Simulation summary

We ran DFT (r2SCAN) on V5CAs3 [P63/mcm] and found that its Bader volume averaged over V sites is 9.7 Å³, its Bader volume averaged over C sites is 10.1 Å³ and its Bader volume averaged over As sites is 18.8 Å³.
We ran r²SCAN+rVV10 on Yb2CdSb2 [Cmc21] and found that its Bader volume averaged over Yb sites is 18.5 Å³, its Bader volume averaged over Cd sites is 22.9 Å³ and its Bader volume averaged over Sb sites is 39.4 Å³.
When Sc6Rh5Ge [Immm, no. 71] is calculated with DFT (r2SCAN), the Bader volume averaged over Sc sites is 10.3 Å³, the Bader volume averaged over Rh sites is 23.6 Å³ and the Bader volume averaged over Ge sites is 23.2 Å³.
When C12H8F3N3O [P-1] is calculated with r²SCAN+rVV10, the Bader volume averaged over C sites is 8.8 Å³, the Bader volume averaged over H sites is 5.7 Å³, the Bader volume averaged over O sites is 17.8 Å³, the Bader volume averaged over N sites is 14.9 Å³ and the Bader volume averaged over F sites is 15.1 Å³.
We ran r²SCAN+rVV10 on ordered Rb0.625K0.375H [R-3m, no. 166] and found that its Bader volume averaged over Rb sites is 31.2 Å³, its Bader volume averaged over K sites is 24.6 Å³ and its Bader volume averaged over H sites is 20.8 Å³.
We ran DFT (r2SCAN) on RhPt2B [Pmmn, no. 59] and found that its Bader volume averaged over Rh sites is 14.2 Å³, its Bader volume averaged over Pt sites is 16.2 Å³ and its Bader volume averaged over B sites is 5.6 Å³.
We ran DFT (r2SCAN) on TiNb3Cr8 [P3m1, no. 156] and found that its Bader volume averaged over Ti sites is 10.2 Å³, its Bader volume averaged over Nb sites is 15.0 Å³ and its Bader volume averaged over Cr sites is 13.6 Å³.
We ran DFT (r2SCAN) on UNiGa [P-62m, no. 189] and found that its Bader volume averaged over U sites is 20.6 Å³, its Bader volume averaged over Ni sites is 15.3 Å³ and its Bader volume averaged over Ga sites is 16.1 Å³.
When Ti8CO3 [C2/m] is calculated with DFT (r2SCAN), the Bader volume averaged over Ti sites is 13.1 Å³, the Bader volume averaged over C sites is 12.8 Å³ and the Bader volume averaged over O sites is 10.3 Å³.
We ran DFT (r2SCAN) on Sc3ZrCo8 [R3m, no. 160] and found that its Bader volume averaged over Sc sites is 10.6 Å³, its Bader volume averaged over Zr sites is 14.1 Å³ and its Bader volume averaged over Co sites is 14.8 Å³.
We ran DFT (r2SCAN) on La5Rh2Sn [I4/mcm, no. 140] and found that its Bader volume averaged over La sites is 26.3 Å³, its Bader volume averaged over Rh sites is 29.3 Å³ and its Bader volume averaged over Sn sites is 42.8 Å³.
We ran DFT (r2SCAN) on Na2YAcF8 [I-4m2, no. 119] and found that its Bader volume averaged over Na sites is 8.6 Å³, its Bader volume averaged over Y sites is 12.1 Å³, its Bader volume averaged over Ac sites is 20.9 Å³ and its Bader volume averaged over F sites is 15.6 Å³.
We ran DFT (r2SCAN) on Li4CuAl3O8 [R-3m] and found that its Bader volume averaged over Li sites is 2.8 Å³, its Bader volume averaged over Cu sites is 7.3 Å³, its Bader volume averaged over Al sites is 3.1 Å³ and its Bader volume averaged over O sites is 12.8 Å³.
We ran DFT (r2SCAN) on BaTaAsO6 [P312, no. 149] and found that its Bader volume averaged over Ba sites is 25.7 Å³, its Bader volume averaged over Ta sites is 9.2 Å³, its Bader volume averaged over As sites is 6.0 Å³ and its Bader volume averaged over O sites is 15.2 Å³.
We ran DFT (r2SCAN) on RhAs4 [P21/c, no. 14] and found that its Bader volume averaged over Rh sites is 17.4 Å³ and its Bader volume averaged over As sites is 19.5 Å³.
When Y2FeIr3 [R-3m, no. 166] is calculated with DFT (r2SCAN), the Bader volume averaged over Y sites is 14.0 Å³, the Bader volume averaged over Fe sites is 12.2 Å³ and the Bader volume averaged over Ir sites is 21.6 Å³.
We ran r²SCAN+rVV10 on Cs3BaGe2Cl9 [P-3m1, no. 164] and found that its Bader volume averaged over Cs sites is 41.0 Å³, its Bader volume averaged over Ba sites is 26.0 Å³, its Bader volume averaged over Ge sites is 15.6 Å³ and its Bader volume averaged over Cl sites is 34.2 Å³.
When C22H16Cd2N6O8 [P-1] is calculated with r²SCAN+rVV10, the Bader volume averaged over Cd sites is 15.2 Å³, the Bader volume averaged over C sites is 8.5 Å³, the Bader volume averaged over O sites is 15.7 Å³, the Bader volume averaged over N sites is 14.0 Å³ and the Bader volume averaged over H sites is 6.2 Å³.
When lanthanum dimolybdate (La2Mo2O9) [P1, no. 1] is calculated with DFT (r2SCAN), the Bader volume averaged over La sites is 18.2 Å³, the Bader volume averaged over Mo sites is 10.1 Å³ and the Bader volume averaged over O sites is 14.5 Å³.
When HfZrPdAg [P4mm, no. 99] is calculated with DFT (r2SCAN), the Bader volume averaged over Hf sites is 16.8 Å³, the Bader volume averaged over Zr sites is 18.1 Å³, the Bader volume averaged over Pd sites is 20.4 Å³ and the Bader volume averaged over Ag sites is 20.1 Å³.
When Cs2PbPdCl6 [Fm-3m, no. 225] is calculated with r²SCAN+rVV10, the Bader volume averaged over Cs sites is 38.1 Å³, the Bader volume averaged over Pb sites is 22.1 Å³, the Bader volume averaged over Pd sites is 15.4 Å³ and the Bader volume averaged over Cl sites is 30.5 Å³.
We ran r²SCAN+rVV10 on Rb3CaHg2Cl9 [P-3m1, no. 164] and found that its Bader volume averaged over Rb sites is 31.0 Å³, its Bader volume averaged over Ca sites is 12.4 Å³, its Bader volume averaged over Hg sites is 18.7 Å³ and its Bader volume averaged over Cl sites is 33.0 Å³.
When Ag14AuAs [Amm2, no. 38] is calculated with DFT (r2SCAN), the Bader volume averaged over Ag sites is 17.1 Å³, the Bader volume averaged over Au sites is 19.9 Å³ and the Bader volume averaged over As sites is 18.9 Å³.
When Li4VTe3O12 [P2, no. 3] is calculated with DFT (r2SCAN), the Bader volume averaged over Li sites is 3.2 Å³, the Bader volume averaged over V sites is 7.0 Å³, the Bader volume averaged over Te sites is 10.7 Å³ and the Bader volume averaged over O sites is 14.1 Å³.